Compound, Case, Method, Remark, Result
polar orthorhombic (Pca21) Hf0.5Zr0.5O2 with Mg on 3.12% of the cation sites and compensating vacancies on 1.56% of the O sites, "(111) film at 0% biaxial strain, one quasi-random Zr16Hf15MgO63 cell, uniform polarization reversal with oxygen crossing the cation planes, through Pbcm", PBEsol, not checked against measurements, "ferroelectric switching barrier 147.8 meV per formula unit; reaction energy of polarization switching, E_final − E_initial, without dopant rearrangement 0.5 meV per formula unit; c-axis spontaneous polarization, half the polarization change on switching 66.0 μC/cm2"
breakup of the free negative ion TiHF2⁻ into TiF2 and H⁻ fragments, -, ωB97M-V//ωB97X-D3(BJ), not checked against measurements, reaction energy for dissociation at 0 K 3.16 eV